formula  symmetry  functional  result
thallium copper neptunium selenide (TlCuNpSe3)  Cmcm, #63  r²SCAN+rVV10  electron effective mass along c 2.3 m_0; a-axis electron effective mass 3.0 m_0; m_e*[010] 5.5 m_0
TiZnTeO6  P-31c, #163  DFT (r2SCAN)  ab-plane effective electron mass 0.79 m_0; electron effective mass along c 4.9 m_0